CH3N(CH)NH on Pt(111) was studied in rev-vdW-DF2, where its smallest bond length between C of the adsorbate and Pt of the surface equals 1.93 Å, its smallest bond length between N of the adsorbate and Pt of the surface equals 2.13 Å, its maximum C–H bond distance in the adsorbate equals 1.10 Å, its maximum C–N bond distance in the adsorbate equals 1.46 Å, its adsorbate N–N bond length equals 1.40 Å and its intramolecular N–H bond length of the adsorbed species equals 1.02 Å.